First-principles data

| crystal | symmetry | method | states at the Fermi level [per eV per atom] |
|---|---|---|---|
| BaMgIn6 | P4/mmm | r2SCAN | 0.30 |
| Ti2Ta2In | I4/mmm | r2SCAN | 0.91 |
| Sr₂IrCuGa₄ | Amm2 | r2SCAN | 0.45 |
| Zr₅TiRh₆ | C2/m | r2SCAN | 0.42 |
| Ba₂SrAg₃O₆ | P4/mmm | r2SCAN | 0.39 |
| BaTaP | P4/nmm | r²SCAN+rVV10 | 0.31 |
| Zr₃MnIr₂ | Cmmm | r2SCAN | 0.84 |
| La2NiPN | P21/m | r2SCAN | 0.26 |
| Ba₂CuP₂ | C2/m | r²SCAN+rVV10 | 0.024 |
| Cr₃Ni₆Rh₂ | P1̄ | r2SCAN | 1.04 |
| Ti₃C₂N | Immm | r2SCAN | 0.25 |
| Y5Sc5Si6 | Amm2 | r2SCAN | 0.58 |
| BaY₃Ru | Pmma | r2SCAN | 0.76 |
| SbAs3 | Pmm2 | r2SCAN | 0.081 |
| BaLa₂Ta₂N₆ | I4/mmm | r2SCAN | 0.037 |
| Rb₃AlF₇ | P4/mbm | r2SCAN | 0.96 |
| Pd₃Cu₂Au₄ | C2/m | r2SCAN | 0.32 |
| Sc4RuPt2 | R-3m | r2SCAN | 0.50 |
| CrPd₁₂In₃ | P4/mmm | r2SCAN | 0.73 |
| La11Ni4Zn9 | Cmmm | r2SCAN | 0.73 |
| Y2MgZn | P4/mmm | r2SCAN | 1.00 |
| NbW₄Si₁₀ | I4/mmm | r2SCAN | 0.15 |
| RuRhP | F-43m | r2SCAN | 0.93 |
| Sr₂Pd₄Sn₃Si | P4̄m2 | r2SCAN | 0.45 |